Simulation summary

Crystal	Symmetry	Functional	Mean Bader charge on sodium atoms [e]	Mean Bader charge on vanadium atoms [e]	Mean Bader charge on phosphorus atoms [e]	Mean Bader charge on oxygen atoms [e]
Na2VO8P2	P21/c	r2SCAN+U	0.90	2.22	3.88	-1.47